Calculated properties

rs-BaO (16-f.u. supercell, 1 Ba replaced with Ca) (stress-free, space group R3m, pseudocubic axes a ≤ b ≤ c, single domain at 0 K and fixed strain) was studied in r²SCAN+rVV10 with PBEsol's Born charges and ε∞ (remark: this method missed its lab check; a very soft mode makes the permittivity uncertain along one axis; the cell is polar, so this may be a frozen ferroelectric's response), where its average static dielectric constant equals 94.8, its static dielectric constant along a equals 94.8, its b-axis static k value equals 94.8 and its static k value in the c direction equals 94.8.